rhombohedral ordered Mg0.5Zn0.5HfO3 in R3 was studied in DFT (PBE), where its volume equals 12 A^3/atom.